Calculated properties

Bi$_{24}$Nb$_{2}$O$_{41}$ (#16); DFT (PBEsol); largest coupling of a shear thickness vibration 2.3 %; largest transverse coefficient e31,f of a clamped film 0.70 C/m²; largest harvesting figure e31,f²/ε 1.4 GPa
Ca$_{3}$CdTe$_{4}$ (#215); DFT (r2SCAN); largest coupling of a shear thickness vibration 6.8 %; largest transverse coefficient e31,f of a clamped film 0.24 C/m²; largest harvesting figure e31,f²/ε 0.9 GPa
Ba$_{3}$Lu$_{2}$In$_{2}$O$_{9}$ (#155); DFT (r2SCAN); largest coupling of a shear thickness vibration 0.9 %
Na2ZnGeO4 (Pc); DFT (r2SCAN); largest coupling of a shear thickness vibration 22.8 %; largest transverse coefficient e31,f of a clamped film 1.13 C/m²; largest harvesting figure e31,f²/ε 19.0 GPa
tetragonal GeS$_{2}$ (#122); DFT (PBEsol); largest coupling of a shear thickness vibration 0.6 %; largest transverse coefficient e31,f of a clamped film 0.16 C/m²; largest harvesting figure e31,f²/ε 0.3 GPa